First-principles data

## Ba2AgSb in Fm-3m, Pb_Sb defect, 1 in every 8 substituted
PBE results
remark: doubtful: it includes the strain energy of another functional's geometry
substitution energy: 1.06 eV

## Cd2SeTe in P-4m2, As_Se defect, 1 in every 8 substituted
PET-OMat-S (machine-learned potential) results
substitution energy: 1.48 eV

## SnSi3C4 in P3m1, As_C defect (site 1 of 4), -1.5% biaxial strain in the (0001) plane (indexed on the ordered cell), 1 in 16
optB88-vdW results
remark: doubtful: it includes the strain energy of another functional's geometry
substitution energy: 4.04 eV

## Nb2CN in P-6m2, B_C defect, 1 in every 12 substituted
r2SCAN results
substitution energy: 1.45 eV

## In2CO in P3m1, N_O defect, 1 in every 9 substituted
PBE results
substitution energy: 2.80 eV

## LiTi2O4 in Imm2, H_O defect (site 3 of 4), 1 in every 20 substituted
MACE-MPA-0 (machine-learned potential) results
substitution energy: 4.83 eV

## GeSi2 in P3m1, P substituting for Ge (site 1 of 4), 1 in 12
LDA results
substitution energy: 0.27 eV

## Mg3Ni3As4 in R3m, Al_Mg defect, 1 in every 9 substituted
PBE results
remark: doubtful: it includes the strain energy of another functional's geometry
substitution energy: 0.66 eV

## NbMoAl10 in R-3, Ga_Al defect (next to 9 Al and 3 Mo), 1 in every 40 substituted
PET-OMat-S (machine-learned potential) results
substitution energy: 0.31 eV

## rock-salt HfN in Fm-3m, C substituting for N, 1 in 16
optB88-vdW results
remark: doubtful: it includes the strain energy of another functional's geometry
substitution energy: 1.27 eV

## GeBiSbTe4 in R3m, P substituting for Te (next to 3 Bi), 1 in 16
LDA results
remark: doubtful: it includes the strain energy of another functional's geometry
substitution energy: 0.83 eV

## InGa3SeS3 in P3m1, I_Se defect, 1 in every 4 substituted
PBE+D3(BJ) results
substitution energy: 1.29 eV

## PtAl2 in I4/mmm, Pd_Pt defect, 1-in-8 doping, with +1% equibiaxial strain parallel to (001)
PET-OMat-S (machine-learned potential) results
substitution energy: 0.80 eV

## WSi2 in Immm, In_Si defect, 1-in-18 doping, with -0.5% equibiaxial strain parallel to (100)
PBEsol results
substitution energy: 2.70 eV

## GeSiO4 in C2, Cl_O defect (site 5 of 5), 1 in every 24 substituted
SevenNet-l3i5 (machine-learned potential) results
substitution energy: 3.71 eV

## YSc2Ga2N5 in R-3m, Al_Ga defect, 1 in every 6 substituted
r2SCAN+SOC results
remark: doubtful: it includes the strain energy of another functional's geometry
substitution energy: -2.11 eV